Computed values

RhAl (Pm3̄m, no. 221), vacancy-assisted lanthanum migration, at a Rh lattice site with a paired Rh vacancy, rich limits bounded by the pure elements or by spontaneously forming vacancies, no competing compounds included; PBEsol on r2SCAN geometries (remark: the same calculation in r2SCAN missed its lab check; may not be converged with the cell's size; an upper bound; diffusion in real samples may be far faster); activation energy of diffusion with equilibrium vacancies, Rh-rich: 4.66 eV; activation energy of diffusion with equilibrium vacancies, Al-rich: 2.73 eV
W (Im3̄m, no. 229), vacancy-assisted hafnium migration, substituting for W, as a complex with a vacant W site; PBEsol on r2SCAN geometries (remark: the same calculation in r2SCAN missed its lab check on differences between solutes); intrinsic diffusion activation energy (equilibrium vacancies): 5.13 eV; Ea for diffusion at constant cv: 1.71 eV
MoP (P-6m2), Y migration by the vacancy mechanism, on Mo's site, paired with a vacancy of Mo, rich limits set by the pure elements or spontaneous vacancies, ignoring other compounds; optB86b-vdW on r2SCAN geometries (remark: the same calculation in r2SCAN missed its lab check; a structure wasn't relaxed in its final electronic state; diffusion in real samples may be far faster); activation energy of diffusion with equilibrium vacancies, Mo-rich: 5.99 eV; activation energy of diffusion with equilibrium vacancies, P-rich: 4.62 eV
TiSi₂ (Cmcm, no. 63), vacancy-assisted silver migration, Si-site substitution plus Si vacancy, a < c < b cell convention, element-rich limits at the elemental phases or spontaneous vacancy onset, ignoring other compounds; PBEsol on r2SCAN geometries (remark: the same calculation in r2SCAN missed its lab check; diffusion in real samples may be far faster); activation energy of diffusion with equilibrium vacancies, Ti-rich: 1.04 eV; activation energy of diffusion with equilibrium vacancies, Si-rich: 2.05 eV
TaN (P6̄m2, no. 187), vacancy-assisted osmium migration, at a N lattice site with a paired N vacancy, rich limits bounded by the pure elements or by spontaneously forming vacancies, no competing compounds included; r²SCAN (remark: this method missed its lab check; may not be converged with the cell's size; diffusion in real samples may be far faster); activation energy of diffusion with equilibrium vacancies, Ta-rich: 4.09 eV; activation energy of diffusion with equilibrium vacancies, N-rich: 6.75 eV
Al (Fm3̄m, no. 225), vacancy-assisted potassium migration, substituting for Al, as a complex with a vacant Al site; RPBE on r2SCAN geometries (remark: the same calculation in r2SCAN missed its lab check on differences between solutes); intrinsic diffusion activation energy (equilibrium vacancies): 0.62 eV; Ea for diffusion at constant cv: 0.07 eV
NbC (Fm3̄m, no. 225), vacancy-assisted gallium migration, at a Nb lattice site with a paired Nb vacancy, rich limits bounded by the pure elements or by spontaneously forming vacancies, no competing compounds included; optB86b-vdW on r2SCAN geometries (remark: the same calculation in r2SCAN missed its lab check; diffusion in real samples may be far faster); activation energy of diffusion with equilibrium vacancies, Nb-rich: 7.90 eV; activation energy of diffusion with equilibrium vacancies, C-rich: 7.78 eV
Hf (P6₃/mmc, no. 194), vacancy-assisted potassium migration, substituting for Hf, as a complex with a vacant Hf site; r²SCAN (remark: this method missed its lab check on differences between solutes); intrinsic diffusion activation energy (equilibrium vacancies): 3.15 eV; Ea for diffusion at constant cv: 0.63 eV
RhSi (Pnma, no. 62), vacancy-assisted rhenium migration, Rh-site species + V_Rh pair, cell setting b < a < c, chemical-potential range cut off by elemental precipitation or spontaneous vacancies, stability against other compounds not imposed; optB86b-vdW on r2SCAN geometries (remark: the same calculation in r2SCAN missed its lab check; diffusion in real samples may be far faster); activation energy of diffusion with equilibrium vacancies, Rh-rich: 5.39 eV; activation energy of diffusion with equilibrium vacancies, Si-rich: 3.82 eV
MoC (P6̄m2, no. 187), vacancy-assisted iron migration, at a Mo lattice site with a paired Mo vacancy, rich limits bounded by the pure elements or by spontaneously forming vacancies, no competing compounds included; RPBE on r2SCAN geometries (remark: the same calculation in r2SCAN missed its lab check; diffusion in real samples may be far faster); activation energy of diffusion with equilibrium vacancies, Mo-rich: 8.37 eV; activation energy of diffusion with equilibrium vacancies, C-rich: 8.01 eV
Ag (Fm-3m), W migration by the vacancy mechanism, on Ag's site, paired with a vacancy of Ag; r²SCAN (remark: this method missed its lab check on differences between solutes); intrinsic diffusion activation energy (equilibrium vacancies): 1.91 eV; Ea for diffusion at constant cv: 1.07 eV
Zr (P63/mmc), In migration by the vacancy mechanism, on Zr's site, paired with a vacancy of Zr; optB86b-vdW on r2SCAN geometries (remark: the same calculation in r2SCAN missed its lab check on differences between solutes); intrinsic diffusion activation energy (equilibrium vacancies): 2.88 eV; Ea for diffusion at constant cv: 0.71 eV
Ru₂Al₃ (I4/mmm, no. 139), vacancy-assisted tungsten migration, at a Ru lattice site with a paired Ru vacancy, rich limits bounded by the pure elements or by spontaneously forming vacancies, no competing compounds included; optB86b-vdW on r2SCAN geometries (remark: the same calculation in r2SCAN missed its lab check; an upper bound; diffusion in real samples may be far faster); activation energy of diffusion with equilibrium vacancies, Ru-rich: 5.26 eV; activation energy of diffusion with equilibrium vacancies, Al-rich: 3.59 eV
ZrC (Fm3̄m, no. 225), vacancy-assisted nickel migration, at a C lattice site with a paired C vacancy, rich limits bounded by the pure elements or by spontaneously forming vacancies, no competing compounds included; PBEsol on r2SCAN geometries (remark: the same calculation in r2SCAN missed its lab check; diffusion in real samples may be far faster); activation energy of diffusion with equilibrium vacancies, Zr-rich: 2.42 eV; activation energy of diffusion with equilibrium vacancies, C-rich: 3.39 eV
ScAl (Pm3̄m, no. 221), vacancy-assisted magnesium migration, at a Sc lattice site with a paired Sc vacancy, rich limits bounded by the pure elements or by spontaneously forming vacancies, no competing compounds included; r²SCAN (remark: this method missed its lab check; the whole cell distorts, so it may depend on the cell's size; an upper bound; diffusion in real samples may be far faster); activation energy of diffusion with equilibrium vacancies, Sc-rich: 2.83 eV; activation energy of diffusion with equilibrium vacancies, Al-rich: 1.85 eV
NbAl₃ (I4/mmm, no. 139), vacancy-assisted beryllium migration, at an Al lattice site with a paired Al vacancy, rich limits bounded by the pure elements or by spontaneously forming vacancies, no competing compounds included; RPBE on r2SCAN geometries (remark: the same calculation in r2SCAN missed its lab check; diffusion in real samples may be far faster); activation energy of diffusion with equilibrium vacancies, Nb-rich: 2.74 eV; activation energy of diffusion with equilibrium vacancies, Al-rich: 3.30 eV